Calculated properties

Crystal & System & Functional & Remark & E$_B$(C 1s) (adsorbate-free surface E$_{vac}$ = 0, calibrated to one experimental line) [eV] \\
\hline
a-SiO$_2$ (4.1 Si-CH$_3$/nm²) & C atom (in a molecule with no bond to the surface; bonded to 2 H, C and P) of intact adsorbed BuPO3H2, coverage 0.69 per nm² & r2SCAN ΔSCF on r2SCAN+rVV10 geometries & its lab check passed, but had no case like this; one small patch, and a learned potential made the glass & 289.77 \\